Computed values

When N_O–Ca_Hf in m-hafnium oxide (charge -2, spin 1/2, on the O site with 4 Hf at a mean 2.20 Å, about C1 symmetry, nucleus: O with 3 Hf at 2.04 to 2.17 Å, 2.77 Å from the atom with the most spin) is calculated with r2SCAN on HSE06 geometries, the e²qQ/h for ¹⁷O is -0.58 MHz and the Voronoi atomic spin population ρ is 0.036 electrons.

We ran HSE06 ΔSCF on r2SCAN+rVV10 geometries on a C atom (bonded to 3 H and Al; one of 2 alike) of intact adsorbed AlMe2Cl on amorphous SiO2 surface with F at an areal density of 4.1 atoms/nm² (coverage 0.69 per nm²) (remark: not checked against measurements; one small patch, and a learned potential made the glass; the surface is metastable, as it has a lower form; at best metastable, as a reacted form is lower) and found that its C 1s core-level shift with respect to C bound to 3 H and Al in gaseous dimethylaluminum chloride is -0.90 eV.

We ran PW6B95-D3(BJ)//ωB97X-D3(BJ) on the gas-phase insertion reaction of GeH2 with AlF3 giving Al(GeH2F)F2 (remark: a species has a lower isomer) and found that its ΔH_r(T = 298 K) is -64.2 kJ/mol.

We ran HSE06+D3(BJ)//r2SCAN+rVV10 on Sn2 cluster adsorbed on clean GaAs(110) (lowest form found, unreacted with the surface) (remark: the same calculation in r2SCAN+rVV10 missed its lab check) and found that its energy gain per atom on clustering of isolated adatoms (positive if clustering is favorable) is 0.29 eV, its detachment energy of one atom to an isolated adatom is 0.57 eV and its energy released per atom on forming the adsorbed cluster from free gas-phase atoms (positive if exothermic) is 3.02 eV.

We ran RPBE + harmonic transition-state theory on rescaled r2SCAN geometries and vibrations on P_i migration in tetragonal TiAlN2 [I41/amd, tetragonal] (at rest P takes a site of N and pushes that atom out, in the fastest direction, within the (001) plane, under 1 bar each of PH3 and H2, as if the solution stayed dilute and no compound formed) (remark: not checked against measurements; the small cell strains the interstitial, raising its energy; the small cell strains the saddle, raising its energy; one saddle of the network is mostly a move of host atoms, with an assumed prefactor) and found that its log10 permeability in atoms/(m·s) at 100 °C is -97.0, its log10 permeability in atoms/(m·s) at 400 °C is -43.6 and its log10 permeability in atoms/(m·s) at 800 °C is -18.8.

When F at a vacancy trap on the O sublattice of tetragonal ruthenium dioxide [P42/mnm, tetragonal] (F next to 3 Ru and 1 O, including the vacancy's formation, F taken from F2 gas, removed O referred to the pure element) is calculated with RPBE on rescaled r2SCAN geometries (remark: not checked against measurements; run without spin, though r2SCAN would give the crystal moments), the E_sol (no ZPE) is -0.60 eV and the dissolution energy with r2SCAN zero-point correction is -0.56 eV.

When the band of the skeletal bend at N bonded to two C and two W (mixed with the antisymmetric W-N stretch of N bonded to two C and two W; the 2nd highest in wavenumber of 3 such; one mode per cell) at the reacting site after the step SiMe3(NMe2) → SiMe3* + NMe2* on pristine W(110) (1.1 nm² cell) is calculated with rev-vdW-DF2 (remark: not checked against measurements; the product may have lower forms), the IR intensity per cell with the field normal to the surface is 0.0 km/mol.

When the B_i-H_i defect pair in cubic molybdenum [Im-3m, cubic] (108-site supercell, 3.60 Å apart, sharing 1 host neighbour, B beside 6 Mo, H beside 4 Mo) is calculated with PBEsol on rescaled r2SCAN geometries (remark: not checked against measurements), the binding energy (positive for attraction) is 0.086 eV.

When the recoil ejection of SiH from the surface of initially bare Si(111), with adatoms and rest atoms (2×2), then modified (added H: 1.3 per nm²) (kick along the outward normal to the group SiH as a whole, which has 3 Si-Si bonds to the surface and whose Si lies 1.49 Å below the highest atom, 1.54 nm² cell at 0 K) is calculated with r2SCAN molecular dynamics (remark: this method missed its lab check on differences between elements' cohesive energies), the threshold energy for recoil ejection is 8.88 eV and the recoil-threshold to frozen-atom-removal energy ratio is 1.27.

We ran harmonic transition-state theory on optB88-vdW//rev-vdW-DF2 on the reaction Ir(cod)(Cp)* + O* → Ir(cyclo[CCHCHCHCH])(cod)* + OH* on Ir(100) (cod: 1,5-cyclooctadiene) (remark: the same calculation in rev-vdW-DF2 missed its lab check on barriers; an adsorbate's ring lies on the surface, and has nearly left its metal) and found that its log10(k_rev/s⁻¹) at 300 °C, per site at unit coverages is -21.5.

We ran binary-encounter-Bethe (BEB) theory on G0W0 levels//ωB97X-D3(BJ) on gaseous Ge(hmds)(OH) (name: (bis(trimethylsilyl)amido)(hydroxo)germanium) (remark: not checked against measurements) and found that its total electron ionization cross section at 70 eV is 34.3 Å², its total electron ionization cross section at 100 eV is 32.9 Å², its total electron ionization cross section at 200 eV is 25.5 Å², its total electron ionization cross section at 500 eV is 14.7 Å² and its total electron ionization cross section at 1000 eV is 8.82 Å².

When Sb_3 supported on the 0.25 ML (2×2) phase of hcp-bound O on Ru(0001) (unreacted with the surface) is calculated with GGA-PBEsol (remark: the same calculation in r2SCAN+rVV10 missed its lab check), the energy difference between heaped or upright and flat-lying structures (former minus latter) is 2.59 eV.

We ran harmonic transition-state theory on r2SCAN+rVV10//rev-vdW-DF2 on the reaction RhO(EtCp)* → RhO* + (EtCp)* on Rh(211) (remark: the same calculation in rev-vdW-DF2 missed its lab check on barriers; the slab's lower magnetic state isn't used) and found that its log10(k_rev/s⁻¹) at 300 °C, per site at unit coverages is 9.1.

When the surface reaction Si2H6* + I* ⟶ SiH3SiH2* + HI* over Si-terminated NbSi2(10-12) with 5.2 nm⁻² of preadsorbed I (1.53 nm² cell) is calculated with r2SCAN+rVV10//rev-vdW-DF2 (remark: the same calculation in rev-vdW-DF2 missed its lab check on clean surfaces' barriers; the barrier may be too high, as the path starts above the reactants' lowest state; the layer rearranges into a higher form than its reference, and a lower one may exist; it binds differently on the clean surface; the clean surface's value is doubtful), the E_TS(covered) − E_TS(clean), both relative to the gas phase is 2.90 eV.

We ran r²SCAN on an O atom (bonded to 4 In at 2.11 to 2.33 Å) in amorphous indium-zinc oxide (5:1 In:Zn) (defect-free, quenched sample 6) (remark: such values missed their lab check; a learned potential made the glass) and found that its nuclear quadrupole coupling constant C_Q of ¹⁷O is 2.45 MHz and its EFG asymmetry parameter η is 0.33.

We ran r²SCAN on Sn_Ge–N_Ge in diamond-cubic germanium [Fd-3m, cubic] (at the measured lattice, charge -1, Cs symmetry, local vibrational mode: the highest of 2) (remark: the structure may be metastable in r2SCAN) and found that its ω_harm is 626 cm⁻¹, its vibrational wavenumber in the harmonic approximation using a cell with 64 sites and a single k point is 623 cm⁻¹ and its harmonic wavenumber after ¹⁴N → ¹⁵N isotopic substitution at the defect N atom is 606 cm⁻¹.

When SiH2I2* dissociation into SiH2I* and I* on Si-terminated NiSi2(111) with 15.6 preadsorbed Ni atoms per nm² (1.15 nm² cell) is calculated with rev-vdW-DF2 (remark: this method missed its lab check on clean surfaces' barriers; it binds differently on the clean surface), the E_TS(covered) − E_TS(clean), both relative to the gas phase is -2.29 eV.

When vacancy-mediated migration of Re in tetragonal copper dialuminide [I4/mcm, tetragonal] (on Al's site, paired with a vacancy of Al) is calculated with optB86b-vdW on r2SCAN geometries (remark: not checked against measurements), the impurity–vacancy binding energy (positive if attractive) is 0.18 eV.

We ran HSE06-D3//r2SCAN+rVV10 on ZrCl4/a-Si3N4 (4.3 F nm⁻², 4.3 NH nm⁻²) (coverage 0.86 per nm², intact) (remark: not checked against measurements; one small patch, and a learned potential made the glass; the surface is metastable, as it has a lower form) and found that its binding energy to the surface (negative if bound) is -1.16 eV.

When Ti_C in 4H-silicon carbide (4H polytype, hexagonal (h) C site, charge +1, 1 unpaired electron, Ti relaxed off the site, like an interstitial beside a vacancy) is calculated with HSE06 (remark: from a small supercell, whose images affect the defect strongly), the minimum principal value of the onsite force-constant tensor Φ_ii of the titanium atom is 20.5 eV/Å², the on-site IFC of Ti (intermediate axis) is 30.7 eV/Å² and the maximum principal value of the onsite force-constant tensor Φ_ii of the titanium atom is 30.9 eV/Å².

When Mg_Ga–Cd_Ga in wurtzite gallium nitride [P63mc, hexagonal] (net spin 2 μB at charge 0 and 1 μB at charge -1) is calculated with HSE06 (remark: such energies were too low in their lab check), the vertical emission energy for recombination of a conduction band electron with the defect in charge state 0 is 2.48 eV and the vertical photoionization energy for hole emission from charge state 0 is 0.74 eV.

We ran transition-state theory on RPBE with r2SCAN+rVV10's prefactor on a single Pt adatom at a B step (with a triangular microfacet) of Al(111) (remark: the same calculation in r2SCAN+rVV10 missed its lab check on barriers; the adatom is metastable, as it's lower once it enters or rearranges the surface; the prefactor is assumed, and may be tenfold off) and found that its rate constant k(25 °C) per path for descent of the step by the exchange mechanism is 1e+11 s⁻¹.

We ran RPBE on diffusion of the interstitial N in bulk C11b MoSi2 (remark: not checked against measurements) and found that its E_m is 0.87 eV.

When one S atom on free-standing graphene with a single C vacancy whose 3 rim atoms are replaced by N (where it lands) is calculated with HSE06-D3(BJ) on r2SCAN+rVV10 geometries, the magnetic moment from the integrated net spin density is 1 μB.

When Ni_Al in α-alumina [R-3c, rhombohedral] (net spin 2 μB at charge -1 and 1 μB at charge -2) is calculated with r²SCAN (remark: this method missed its lab check), the (2-/-) charge transition level above the VBM is 6.40 eV and the (2-/-) charge transition level below the CBM is 0.75 eV.

We ran r2SCAN+rVV10 on intralayer Mn interstitial in free-standing monolayer 2H-MoSe2 (remark: the same atoms are lower as another defect; not checked against measurements) and found that its formation energy in the 0 charge state from α-Mn is 2.91 eV.

We ran TASK on r2SCAN geometries on wurtzite CdSe (P63mc) with Cl on 6.25% of the Se sites (1.1×10²¹ cm⁻³) (periodic array of neutral dopants, at the undoped r2SCAN+rVV10 lattice, no spin-orbit coupling) (remark: not checked against measurements) and found that its E_F − E_CBM of the pure host at equal electron concentration with a homogeneous compensating background charge is 1.375 eV.

When Ni_C in cubic diamond (carbon) (charge -2, spin 1, about C3v symmetry, nucleus: C with 4 C at 1.52 to 1.55 Å, 3.97 Å from the atom with the most spin, mean of 3 alike) is calculated with HSE06, the smallest-magnitude principal value of the ¹³C hyperfine tensor is 4.58 MHz, the middle principal component of the carbon-13 HFC tensor (ordered by magnitude) is 4.66 MHz, the ¹³C hyperfine tensor eigenvalue with the largest absolute value is 6.57 MHz and the core contribution to A_iso(¹³C) is -0.46 MHz.

When a Ga atom (bonded to 4 O at 1.82 to 1.87 Å) in amorphous gallium-zinc oxide (2:1 Ga:Zn) (defect-free, quenched sample 7) is calculated with HSE06 on r2SCAN geometries (remark: such values missed their lab check; a learned potential made the glass), the C_Q (e²qQ/h) of ⁷¹Ga is -15.1 MHz.

We ran r2SCAN+rVV10 on the reaction Si-O + HBr → Si-Br + H-O of one molecule with one Si-O bond in glassy La2Si2O7 (at one 1.63 Å bond picked as typical, with the attacked Si bonded to 4 O, and the leaving O to 1 Si and 2 La at angles of 103° and 134° to the bond, in the product) (remark: a learned potential made the glass; other bonds change too; the molecule splits at another bond first) and found that its attacked-Si Bader charge is 3.12 e, its q_Bader(leaving O) is -1.30 e, its Bader effective charge of the Br atom originating from the molecule is -0.73 e and its net atomic charge of the transferred H from Bader analysis is 0.59 e.

When wurtzite GaN co-doped with Zn (8.33% of cation sites) and Ti (8.33% of cation sites) ((0001) film at -2% biaxial strain, one quasi-random Ga40Zn4Ti4N48 cell, lowest unconstrained path found for polarization reversal in 48 formula units) is calculated with HSE06 on r2SCAN+rVV10 geometries, the calculated bandgap (at the transition state) is 2.92 eV.

When a Ga atom (bonded to 4 O; 3.03 Å from the defect) at interstitial H (charge +1; as a hydroxyl; nearest metals Ga at 2.4 Å, Ga at 2.5 Å, Ga at 2.9 Å, Ga at 3.0 Å and Ga at 3.0 Å) in amorphous gallium-zinc oxide (5:1 Ga:Zn) is calculated with r²SCAN (remark: not checked against measurements; a learned potential made the glass; without the cell's charged background, about 0.2 eV higher per unit of positive charge; with the core hole its sign may differ), the initial-state ΔBE(Ga 1s) vs. the Ga mean in the defect-free film is 0.41 eV and the initial-state ΔBE(Ga 1s) vs. the same atom without the defect is 0.27 eV.